When a Zn–Li defect pair (Zn_{Ga}–Li_{i}) in beta-Ga2O3 (in its lowest form at each charge) is calculated with HSE06 (remark: not checked against measurements), the relaxation volume for q = +1, EF at the VBM is 9.1 Å³ and the charge-state +1 relaxation volume, Fermi level pinned to the conduction band edge is 16.5 Å³.
When an interstitial He atom in W in #223 (another low site, He next to 4 W, 1.79 Å from the nearest ideal W site) is calculated with r²SCAN (remark: rough, from a coarse k-mesh), the trace of the relaxation volume tensor is 5.3 Å³.
We ran DD-r2SCAN on Pt on Si's site next to Sn on Si's site in diamond cubic Si in Fd-3m (in its lowest form at each charge) (remark: the spin is unsure) and found that its relaxation volume in charge state 0 is 9.2 Å³, its minimum dE_f/dε over defect orientations for biaxial tensile strain in the (001) plane, charge state 0 is -153 meV/%, its biaxial strain coefficient of the defect formation energy ((001) plane, tensile positive), highest value over all orientations, charge state 0 is -32 meV/%, its strain derivative of the defect formation energy for uniaxial stress along [110] (tensile strain positive), charge state 0, minimum over defect orientations is -166 meV/% and its dE_f/dε for uniaxial stress ∥ [110] (ε > 0 in tension, q = 0, max. over orientations) is 23 meV/%.
When an Y–vacancy defect pair (Y_{Ca}–V_{Ca}) in cubic CaF2 (in its lowest form at each charge) is calculated with HSEsol (remark: not checked against measurements), the relaxation volume in charge state 0 is 5.5 Å³.
We ran r²SCAN on a Be–Ca defect pair (Be_{Al}–Ca_{Al}) in wurtzite AlN (in its lowest form at each charge) (remark: not checked against measurements) and found that its relaxation volume for q = -1, EF at the VBM is 7.3 Å³, its charge-state -1 relaxation volume, Fermi level pinned to the conduction band edge is 0.5 Å³, its dΔE_f/dε for (001) in-plane biaxial strain (positive in tension), q = -1, εF = 0 at the VBM is -270 meV/%, its strain derivative of the defect formation energy for uniaxial stress along [100] (tensile strain positive), charge state -1, EF at the VBM, minimum over defect orientations is -112 meV/% and its max. dE_f/dε over orientations (uniaxial stress ∥ [100], tensile ε > 0, q = -1, EF = E_VBM) is -83 meV/%.
When an Ag–Li defect pair (Ag_{Zn}–Li_{Zn}) in wurtzite ZnO (in its lowest form at each charge) is calculated with HSE06 (remark: not checked against measurements), the relaxation volume for q = -1, EF at the VBM is 2.7 Å³, the charge-state -1 relaxation volume, Fermi level pinned to the conduction band edge is 0.2 Å³, the dΔE_f/dε for (001) in-plane biaxial strain (positive in tension), q = -1, εF = 0 at the VBM is -6 meV/%, the strain derivative of the defect formation energy for uniaxial stress along [100] (tensile strain positive), charge state -1, EF at the VBM, minimum over defect orientations is -5 meV/% and the max. dE_f/dε over orientations (uniaxial stress ∥ [100], tensile ε > 0, q = -1, EF = E_VBM) is 0 meV/%.
We ran DD-r2SCAN on a Cd–vacancy defect pair (Cd_{Ga}–V_{N}) in wurtzite GaN in #186 (in its lowest form at each charge) (remark: not checked against measurements) and found that its relaxation volume for q = +2, EF at the VBM is 14.7 Å³, its charge-state +2 relaxation volume, Fermi level pinned to the conduction band edge is 26.7 Å³, its dΔE_f/dε for (001) in-plane biaxial strain (positive in tension), q = +2, εF = 0 at the VBM is -340 meV/%, its strain derivative of the defect formation energy for uniaxial stress along [100] (tensile strain positive), charge state +2, EF at the VBM, minimum over defect orientations is -147 meV/% and its max. dE_f/dε over orientations (uniaxial stress ∥ [100], tensile ε > 0, q = +2, EF = E_VBM) is -98 meV/%.
When C on O's site next to Ca on Al's site in alpha-Al2O3 in R-3c (in its lowest form at each charge) is calculated with r²SCAN (remark: the pair may not be bound; not checked against measurements), the relaxation volume for q = -2, EF at the VBM is 20.4 Å³ and the charge-state -2 relaxation volume, Fermi level pinned to the conduction band edge is 4.5 Å³.
We ran HSE06 on a Si–Ta defect pair (Si_{Hf}–Ta_{Hf}) in ferroelectric orthorhombic HfO2 (in its lowest form at each charge) (remark: not checked against measurements) and found that its relaxation volume for q = +1, EF at the VBM is -2.5 Å³, its charge-state +1 relaxation volume, Fermi level pinned to the conduction band edge is -1.1 Å³, its dΔE_f/dε for (001) in-plane biaxial strain (positive in tension), q = +1, εF = 0 at the VBM is -51 meV/% and its dE^f/dε under [100] uniaxial tension, charge state +1, EF = EV is -97 meV/%.
When a N–P defect pair (N_{O}–P_{Si}) in HfSiO4 in #141 (in its lowest form at each charge) is calculated with DD-r2SCAN (remark: not checked against measurements), the relaxation volume for q = +1, EF at the VBM is 0.4 Å³ and the charge-state +1 relaxation volume, Fermi level pinned to the conduction band edge is 4.3 Å³.
We ran GGA-PBEsol on interstitial He in Ta in Im-3m (in the lowest form on its migration path) (remark: this method missed its lab check) and found that its trace of the relaxation volume tensor is 5.5 Å³.